tetragonal (P42/nmc) ZrO2 with Y on 6.25% of the cation sites and V on 6.25% of the cation sites (stress-free, one quasi-random Zr28Y2V2O64 cell) was studied in r2SCAN+rVV10 (remark: not checked against measurements), where its bulk modulus (Voigt–Reuss–Hill average) equals 177 GPa and its Hill average of the shear modulus, μH equals 53 GPa.

the gas-phase ligand exchange SiH2I2 + Si(CH3)3(N(CH3)2) → SiHI2N(CH3)2 + SiH(CH3)3 was studied in ωB97X-D3(BJ), where its reaction entropy change ΔS at 298 K and a pressure of 1 bar equals -1.2 J/(mol K) and its ZPE contribution to the enthalpy of reaction equals 1.7 kJ/mol.

Interstitial Ni in YAG (Y3Al5O12) (Ia-3d) (in the growth that favours it most, with chemical potentials relative to the elements of 0 eV for Ni) was studied in r2SCAN with HSE06 band edges (remark: a lower state may be missing; an unsure finite-size correction; not checked against measurements), where its formation energy at the VBM for charge state +4 equals -3.43 eV and its formation energy at the VBM for charge state +3 equals -3.03 eV.

Within HSE06 on r2SCAN geometries, F-43m InSb containing 4.5×10²⁰ cm⁻³ of Sn_Sb defects (3.12% of Sb sites) (periodic impurity array (q = 0), undoped r2SCAN+rVV10 latt. params., w/o SOC) (remark: not checked against measurements) is found to have a Fermi energy measured down from the top of the valence band in the dopant-free host with as many holes and a uniform neutralizing background of 0.205 eV.

The band of the Mo-Cl stretch of Cl bonded to Mo (one mode per cell) at the reacting site before the step O-H* + O-MoO2Cl* → (O)2MoO2* + HCl (earlier: MoO2Cl2 binds at O-H and loses Cl as HCl) on OH-terminated monoclinic HfO2(001) (7.6 bridging OH nm⁻²) (1.1 nm² surface cell) was studied in r2SCAN+rVV10 (remark: such values missed their lab check in r2SCAN+rVV10; less sure, as it couples to atoms that were held), where its ν̃_harm equals 319 cm-1 and its vibrational wavenumber in the harmonic approximation with hydrogen exchanged for deuterium equals 318 cm-1.

Within optB86b-vdW on r2SCAN geometries, vacancy-assisted Sc migration in Ni2Al3 (P-3m1) (Sc substituting for Ni together with an Ni vacancy as the initial state, whose lowest-energy solute-vacancy complex places Sc on an Al site) (remark: not checked against measurements; an upper bound; activation energies built on it missed their lab check) is found to have a migration energy in the (001) plane of 2.29 eV, an upper bound on the 3D migration barrier of 2.39 eV and a highest saddle-point energy for solute jumps, relative to the most stable solute–vacancy pair of 1.53 eV.

Within r2SCAN+rVV10, MoO2Cl2 on 1 ML F-capped Si(111) (one F atop each top Si) (molecularly adsorbed at 0.87 per nm²) (remark: an idealized termination) is found to have a smallest interatomic distance between non-bonded adsorbate Mo and surface F atoms of 2.94 Å, a largest Δd(Mo-O) on adsorption of 0.031 Å and a largest Δd(Mo-Cl) on adsorption of -0.015 Å.

Within harmonic transition-state theory on RPBE//rev-vdW-DF2, the reaction Ru(C6H6)(tmm)* → Ru(cyclo[CCHCHCHCHCH])(tmm)* + H* on Ru(0001) precovered with 10.1 H per nm² (1.59 nm² cell, tmm: trimethylenemethane) (remark: the barrier may be too high, as the path starts above the reactants' lowest state; the search may have missed a lower arrangement of the layer; may be too fast, as any rise to the separated fragments isn't counted; the reactant is unbound in this method, so this means little) is found to have a 200 °C forward rate constant, log10(k/s⁻¹) of 8.6, a 300 °C forward rate constant, log10(k/s⁻¹) of 9.4 and a 400 °C forward rate constant, log10(k/s⁻¹) of 9.9.

The reaction Cl* + H* → HCl(g) (recombinative desorption) at two bonded surface atoms (Al-Cl and Sb-H) on otherwise clean AlSb(110) surface (1.61 nm² supercell) was studied in r2SCAN+rVV10 (remark: this method missed its lab check on barriers), where its barrier height equals 1.45 eV, its activation energy of the reverse reaction starting from the adsorbed products equals 0.15 eV and its effective energy barrier including the desorption step (largest climb from any state to any later state) equals 1.67 eV.

Within PBE0-D3(BJ), the gas-phase reaction Ti(NMe2)(OMe)3 → Ti(OMe)3 + NMe2 (remark: not checked against measurements) is found to have a molar reaction entropy Δ_rS_m at 298 K and 1 bar of 196 J/(mol K).

Within r2SCAN+rVV10 on rev-vdW-DF2 geometries, an ordered monolayer of the carboxylic acid C13H26O2 (R-COOH → RCOO* + H*, R = dodecyl, H* on a surface anion) on uncoated hexagonal La2O3 (0001) (2.99 molecules/nm², 2 per cell) (remark: not checked against measurements; includes a rearrangement of the surface) is found to have a reaction energy per molecule relative to the uncoated surface and gas-phase molecules (negative = favorable) of -2.97 eV.

Mn solute in wolfram (W) (Pm-3n) was studied in optB86b-vdW on r2SCAN geometries (remark: the same calculation in r2SCAN missed its lab check), where its equilibrium Ea for interstitial diffusion, from the ground-state site equals 5.26 eV.

Pd interstitial migration in quartz-type germanium(IV) oxide (path: the lowest for long-range travel along one line, charge 0) was studied in r2SCAN meta-GGA (remark: a rival form or path lies close; not checked against measurements), where its diffusion barrier at -1.5% volume change under isotropic (hydrostatic) strain equals 0.443 eV, its diffusion barrier at +1.5% volume change under isotropic (hydrostatic) strain equals 0.433 eV, its migration energy at -2% biaxial strain in the (001) plane equals 0.467 eV, its migration energy at +2% biaxial strain in the (001) plane equals 0.411 eV, its migration energy at -1% strain under uniaxial stress along [100], most favorable orientation equals 0.431 eV and its migration energy at +1% strain under uniaxial stress along [100], most favorable orientation equals 0.405 eV.

Within DD-r2SCAN, interstitial Pt (Pt_i) in alpha-aluminum(III) oxide (overall spin moment 0 μB when the defect charge is +2, 1 μB when it is +1) (remark: such barriers missed their lab check, and real ones can be far lower) is found to have a Marcus barrier for conduction-band electron capture by the +2 charge state of 1.32 eV, a ΔEb for hole capture, q = +1 (classical, from potential energy curves along the configuration coordinate) of 1.50 eV and a non-radiative hole-capture barrier by Marcus theory, starting from charge state +1 of 0.88 eV.

Within HSE06 ΔSCF on r2SCAN geometries, an O atom (of a hydroxyl; neighbours Ga at 1.91 Å (which has 4 O), Zn at 2.00 Å (4 O), In at 2.47 Å (7 O); H at 0.981 Å; 0.98 Å from the defect) at interstitial H (charge -1; as a hydroxyl; nearest metals Ga at 2.2 Å, Zn at 2.3 Å, In at 2.4 Å, In at 3.0 Å and In at 3.0 Å) in amorphous phase of In-Ga-Zn-O with 2:1:1 cation stoichiometry (remark: a learned potential made the glass; it may ionize in a larger cell; metals trap two of the electrons, and in HSE06 such forms are almost never as stable as charge +1; without the cell's charged background, about 0.2 eV higher per unit of positive charge) is found to have an oxygen 1s core-level binding energy minus its mean value in the film without defects of 1.25 eV.

Y–O bond cleavage in Y(OH)2(H2O)-OY(OH)2(H2O) (a cluster model of Y2O3) by OH⁻ in aqueous solution (reactants plus 3 explicit H2O, etchant conc. 1 M, hydrolysis route) was studied in ωB97M-V/C-PCM//B3LYP-D4 (remark: this method missed its lab check; includes the metal's uptake of water; the metal may hold too few waters; forms with a further bridge, which can be much lower, were left out), where its relative free energy of the product complex (PC) at 25 °C, with the sum of the isolated reactants set to zero equals -96.2 kJ/mol.